Simulation summary

vacuum-separated ZrO$_2$ (112) slab containing 16 cation planes and constructed from the tetragonal structure (space group P42/nmc), indexed with a = 3.6 Å, b = 3.6 Å, c = 5.2 Å, no adsorbates / r2SCAN+rVV10 (remark: not checked against measurements) / interlayer spacing between cation layers 1 and 2 (numbered from the surface, averaged over both faces): 1.524 Å / interlayer spacing between cation layers 2 and 3 (numbered from the surface, averaged over both faces): 1.996 Å / interlayer spacing between cation layers 3 and 4 (numbered from the surface, averaged over both faces): 1.789 Å / interlayer spacing between cation layers 4 and 5 (numbered from the surface, averaged over both faces): 1.825 Å / interlayer spacing between cation layers 5 and 6 (numbered from the surface, averaged over both faces): 1.820 Å / interlayer spacing between cation layers 6 and 7 (numbered from the surface, averaged over both faces): 1.819 Å
a free-standing (011) film of 8 cation layers cut from polar orthorhombic (Pca21) Hf0.5Zr0.5O2, polar axis c, Hf and Zr in alternate planes, with 1 × (NH2⁻ added on the positive face and H⁺ added on the negative face) per 37 Å² cell / r2SCAN+rVV10 (remark: not checked against measurements) / d_1,2 (cation layers numbered from the P+ surface): 1.379 Å / d_2,3 (cation layers numbered from the P+ surface): 1.984 Å / d_3,4 (cation layers numbered from the P+ surface): 1.720 Å / d_4,5 (cation layers numbered from the P+ surface): 1.842 Å / d_5,6 (cation layers numbered from the P+ surface): 1.736 Å / d_6,7 (cation layers numbered from the P+ surface): 1.877 Å
vacuum-separated HfO$_2$ (110) slab containing 6 cation planes and constructed from the tetragonal structure (space group P42/nmc), planes indexed in a 3.6 × 3.6 × 5.2 Å lattice, (1×2) surface mesh, bare surfaces, constrained to retain its symmetry / r2SCAN+rVV10 (remark: not checked against measurements; keeps its phase only while its symmetry is held) / interlayer spacing between cation layers 1 and 2 (numbered from the surface, averaged over both faces): 2.421 Å / interlayer spacing between cation layers 2 and 3 (numbered from the surface, averaged over both faces): 2.588 Å / interlayer spacing between cation layers 3 and 4 (numbered from the surface, averaged over both faces): 2.520 Å